Within HSE06 on r2SCAN geometries, an In atom (bonded to 4 O; to 5 O without the defect; 2.75 Å from the defect) at an O vacancy (charge +2; the missing O was bonded to 2 In, 1 Ga and 1 Zn; nearest metals Zn at 2.5 Å, In at 2.5 Å, Ga at 2.7 Å, In at 2.8 Å and Zn at 3.1 Å) in amorphous form of InGaZnO4 (remark: such values missed their lab check, which had only other elements; a learned potential made the glass) is found to have a nuclear quadrupole interaction constant C_Q(¹¹⁵In) of -139 MHz.
Within r2SCAN-D4//PBE0-D3(BJ), the gas-phase reaction WO2(OH)2 → WO2(OH) + OH (remark: not checked against measurements) is found to have a DH_298 (bond dissociation enthalpy) of 493.3 kJ mol⁻¹.